DFT results

At the DD-PBE0 on HSE06 geometries level, a vacancy–Li defect pair (VO–LiGa) in beta-Ga2O3 (C2/m) (charge -1, spin 1/2, on the O site with 3 Ga at a mean 1.91 Å and the Ga site with 6 O at a mean 2.00 Å, about C1 symmetry, nucleus: Ga with 3 O at 1.85 to 1.90 Å, with the most spin) (remark: this charge is never the stable one; the isotropic part lacks core polarization) shows a Fermi contact term for ⁶⁹Ga of 3036 MHz and an anisotropic part (A∥ − a_iso)/2 of the ⁶⁹Ga hyperfine interaction of 86.1 MHz.
According to PBEsol on HSE06 geometries, a Si–Mn defect pair (SiGa–MnGa) in wurtzite GaN (charge 0, spin 5/2, about Cs symmetry, nucleus: Ga with 4 N at 1.90 to 2.03 Å, 3.17 Å from the atom with the most spin, mean of 2 alike) (remark: the isotropic part lacks core polarization) has a Fermi contact term for ⁶⁹Ga of 12.8 MHz and an anisotropic part (A∥ − a_iso)/2 of the ⁶⁹Ga hyperfine interaction of 0.65 MHz.
At the r2SCAN on HSE06 geometries level, a Na-for-Ga substitution (NaGa) in zinc-blende AsGa (F-43m) (charge -1, spin 1/2, about C3v symmetry, nucleus: Ga with 4 As at 2.44 to 2.45 Å, 5.84 Å from the atom with the most spin, mean of 3 alike) (remark: the isotropic part lacks core polarization; in a test radical the isotropic part was over 25% off the all-electron value) shows a Fermi contact term for ⁶⁹Ga of 13.5 MHz and an anisotropic part (A∥ − a_iso)/2 of the ⁶⁹Ga hyperfine interaction of 4.47 MHz.